{"compound": "surface reaction SiH2I2(ads) → SiHI2(ads) + H(ads) on Ni/Si-terminated NiSi(111) initially covered with CO at 8.6 per nm²", "system": "lateral cell area: 1.16 nm²", "method": "harmonic transition-state theory on r²SCAN+rVV10//rev-vdW-DF2", "remark": "the same calculation in rev-vdW-DF2 missed its lab check on clean surfaces' barriers; the surface itself rearranges; the layer rearranges into a higher form than its reference, and a lower one may exist; the barrier may be too low, as DFT didn't follow the whole path", "log10 of the backward rate constant in site⁻¹ s⁻¹ at 300 °C and unit coverages": 1.0, "decadic logarithm of the reactive sticking coefficient at 300 °C in the absence of blocking by the layer": -17.7}
{"compound": "Rh_2 on bare Ge(100)-p(2×2) featuring buckled surface dimers, no passivation", "system": "lowest-energy configuration found, surface reaction allowed", "method": "r²SCAN+rVV10", "remark": "this method missed its lab check; an atom lies within the surface; the lowest form lies wholly beneath the top layer; it reacts with the surface, and a lower structure may well be missing", "energy released per atom when isolated adatoms aggregate into the cluster (positive if exothermic) [eV]": -0.33, "energy per atom relative to the bulk metal [eV]": 0.07}
{"compound": "indium zinc oxide (amorphous, 1 In per 2 Zn)", "system": "Zn atom (bonded to 4 O at 1.93 to 2.10 Å), defect-free, melt-quenched sample 3", "method": "DFT-r2SCAN", "remark": "such values missed their lab check; a learned potential made the glass", "⁶⁷Zn C_Q [MHz]": 42.8, "η (EFG)": 0.42}
{"compound": "Zn-Ge codoped zincblende AlN with 25% and 25% of the cations replaced, respectively", "system": "σ = 0, single SQS configuration, Al24Zn12Ge12N48", "method": "HSE06 on r²SCAN+rVV10 geometries", "remark": "not checked against measurements", "valence-band maximum relative to that of the wurtzite phase, aligned at the anions [eV]": -0.10, "conduction band edge position relative to the wurtzite conduction band edge, aligned at the anions [eV]": -0.03}
{"compound": "RhSi", "space_group": "Pnma, orthorhombic", "system": "neutral rhodium vacancy defect", "method": "RPBE on r²SCAN geometries", "remark": "not checked against measurements", "defect formation energy with the Rh chemical potential set to bulk Rh [eV]": 2.72}
{"compound": "Pbcn-phase Hf0.5Zr0.5O2 with Mg and Ta substituting 3.12% and 6.25% of the cations, respectively", "system": "σ = 0, single SQS configuration, Zr15Hf14Ta2MgO64", "method": "DFT-r2SCAN", "remark": "not checked against measurements", "total energy relative to the ferroelectric orthorhombic phase (Pca21) [meV per formula unit]": 29.8}
{"compound": "sapphire (Al2O3)", "system": "pair made of calcium incorporated on the aluminum sublattice and silicon incorporated on the aluminum sublattice, charge +2, spin 1, about C1 symmetry, nucleus: Al with 6 O at 1.80 to 2.15 Å, 5.86 Å from the atom with the most spin", "method": "PBEsol on HSE06 geometries", "remark": "the isotropic part lacks core polarization", "²⁷Al isotropic hyperfine coupling constant [MHz]": -7.08, "²⁷Al anisotropic hyperfine constant b (A∥ = a + 2b) [MHz]": 0.07}
{"compound": "Co", "space_group": "P63/mmc", "system": "free-standing 1.19 nm diameter [10-10] nanowire, 46 atoms per repeat", "method": "r²SCAN on rescaled PBEsol geometries", "remark": "a lower magnetic state may have been missed", "electronic density of states at the Fermi energy, N(E_F) [states/(eV atom)]": 0.774}
{"compound": "otherwise H-terminated Si(001)-(2×1)", "system": "reaction Ge2H5* + H* → GeH2* + GeH4(g) (elimination from an adsorbed fragment; the group's GeH3 leaves with the other site's H, and its Ge atom bonds to that site) at the two atoms of one dimer (Ge-Ge2H5 and Ge-H), lateral cell size 2.36 nm²", "method": "HSE06-D3(BJ)//r²SCAN+rVV10 with a CCSD(T) cluster correction", "remark": "not checked against measurements; other bonds change too", "E(separated products) − E(initial state) [eV]": 1.68, "reaction energy with the products still adsorbed [eV]": 1.39, "desorption energy of the gaseous byproduct [eV]": 0.30}
{"compound": "ordered Hf0.5Zr0.5O2", "space_group": "Pc, monoclinic", "system": "pair made of fluorine incorporated on the oxygen sublattice and lanthanum incorporated on the zirconium sublattice, polar orthorhombic phase, Hf and Zr in alternate (001) planes, charge +1, spin 1/2, on the O site with 2 Hf and 1 Zr at a mean 2.11 Å, about C1 symmetry, nucleus: O with 1 O at 2.07 Å, 2 Hf at 2.20 to 2.33 Å and 2 Zr at 2.21 to 2.26 Å, 2.07 Å from the atom with the most spin", "method": "DFT-HSE06", "remark": "a lower, rearranged state exists", "p contribution to the site's PAW-sphere spin magnetisation [electrons]": 0.346}
{"compound": "reaction Ru(acac)2(CO)2* → Ru(acac)2(CO)* + CO* on Al-terminated RuAl(100)", "system": "acac: acetylacetonate", "method": "RPBE//rev-vdW-DF2", "remark": "the barrier may be far too high, as the path may not begin at the reactant's lowest pose", "reaction barrier measured from the adsorbed reactant [eV]": 2.49}
{"compound": "otherwise adsorbate-free GaAs(110) surface", "system": "reaction C2H5* + H* → C2H6(g) (recombinative desorption) at two top atoms that face each other across a trough (Ga-C2H5 and As-H), lateral cell area of 1.35 nm²", "method": "HSE06-D3(BJ)//r²SCAN+rVV10", "remark": "not checked against measurements", "net reaction energy to the desorbed, separated products [eV]": -0.51, "reaction energy with products still adsorbed [eV]": -0.83, "desorption energy E_des (gaseous product) [eV]": 0.32}
{"compound": "quartz (SiO2)", "space_group": "P3_221, trigonal", "system": "pair made of aluminum incorporated on the silicon sublattice and a fluorine interstitial defect, ground-state structure at each charge state q", "method": "DFT-HSE06", "remark": "the pair may not be bound; not checked against measurements", "(−/2−) charge transition level above the VBM [eV]": 3.46, "rate of change with pressure of E_T − E_V for the (-1/-2) level [meV/GPa]": -17, "pressure coefficient of E_C − ε(-1/-2) [meV/GPa]": 122}
{"compound": "monoclinic ZrO2", "system": "pair made of scandium incorporated on the zirconium sublattice and a hydrogen interstitial defect, charge +1, spin 1/2, about C1 symmetry, nucleus: O with 1 H at 1.85 Å, 2 Zr at 2.07 to 2.20 Å and 1 Sc at 2.11 Å, 2.68 Å from the atom with the most spin", "method": "PBEsol on HSE06 geometries", "remark": "a lower, rearranged state exists", "¹⁷O isotropic hyperfine coupling constant [MHz]": -10.7, "anisotropic part b of the ¹⁷O hyperfine interaction (A∥ = a_iso + 2b) [MHz]": -17.5, "¹⁷O nuclear quadrupole coupling e²Qq/h [MHz]": -1.56, "Voronoi spin population of the atom [electrons]": 0.115}
{"compound": "H loss from SiH2I2* to give SiHI2* and H* on the Si-terminated (10-12) facet of TaSi2 already carrying 11.8 Si adatoms per nm²", "system": "lateral cell area: 1.53 nm²", "method": "rev-vdW-DF2", "remark": "not checked against measurements", "ΔE of reaction with adsorbates at infinite separation [eV]": -1.14}
{"compound": "W", "space_group": "Im-3m, cubic", "system": "Rh replacing W at a ⟨100⟩ dislocation of edge character, ⟨100⟩(011) slip system, dislocation line along ⟨011⟩, one defect every 8.9 Å along the dislocation", "method": "RPBE on PBEsol geometries", "remark": "the same calculation in r2SCAN missed its lab check", "defect–dislocation binding energy, positive for attraction [eV]": 1.78}